Computed values

Within r2SCAN, orthorhombic InIr2Mg2 (Immm) is found to have a reflectivity at 450 nm of 46 %, a reflectivity at 550 nm of 52 %, a reflectivity at 633 nm of 54 % and a reflectivity at 650 nm of 54 %.
hexagonal NbV2 (P63/mmc) was studied in r2SCAN, where its reflectivity at 450 nm equals 61 %, its reflectivity at 550 nm equals 65 %, its reflectivity at 633 nm equals 63 % and its reflectivity at 650 nm equals 63 %.
monoclinic C5HfTa5 (C2/m) was studied in r2SCAN, where its reflectivity at 450 nm equals 47 %, its reflectivity at 550 nm equals 50 %, its reflectivity at 633 nm equals 49 % and its reflectivity at 650 nm equals 49 %.
tetragonal Mn2MoNb3 (P4/mmm) was studied in r2SCAN, where its reflectivity at 450 nm equals 56 %, its reflectivity at 550 nm equals 58 %, its reflectivity at 633 nm equals 61 % and its reflectivity at 650 nm equals 62 %.
Within r2SCAN, orthorhombic Cu2Sn3Sr2 (Cmcm) is found to have a reflectivity at 450 nm of 51 %, a reflectivity at 550 nm of 54 %, a reflectivity at 633 nm of 50 % and a reflectivity at 650 nm of 49 %.
orthorhombic Al3Ga4Mg (Pmma) was studied in r2SCAN, where its reflectivity at 450 nm equals 92 %, its reflectivity at 550 nm equals 92 %, its reflectivity at 633 nm equals 91 % and its reflectivity at 650 nm equals 91 %.
orthorhombic O4SeYb (Cmcm) was studied in r2SCAN, where its reflectivity at 450 nm equals 12 %, its reflectivity at 550 nm equals 8 %, its reflectivity at 633 nm equals 5 % and its reflectivity at 650 nm equals 5 %.
BaMg9Pt2 (I41/amd) was studied in r2SCAN, where its reflectivity at 450 nm equals 61 %, its reflectivity at 550 nm equals 68 %, its reflectivity at 633 nm equals 70 % and its reflectivity at 650 nm equals 71 %.
Within r2SCAN, monoclinic Ba2Ga3Si2 (C2/m) is found to have a reflectivity at 450 nm of 54 %, a reflectivity at 550 nm of 50 %, a reflectivity at 633 nm of 48 % and a reflectivity at 650 nm of 47 %.
Within r2SCAN, orthorhombic Ni3Ta is found to have a reflectivity at 450 nm of 57 %, a reflectivity at 550 nm of 55 %, a reflectivity at 633 nm of 54 % and a reflectivity at 650 nm of 54 %.
Within r2SCAN, tetragonal Co2Ga2Mn2NiRh (P-4m2) is found to have a reflectivity at 450 nm of 47 %, a reflectivity at 550 nm of 53 %, a reflectivity at 633 nm of 51 % and a reflectivity at 650 nm of 50 %.
Within r2SCAN, Sc8AsSe4S3 (R-3m) is found to have a reflectivity at 450 nm of 16 %, a reflectivity at 550 nm of 31 %, a reflectivity at 633 nm of 51 % and a reflectivity at 650 nm of 54 %.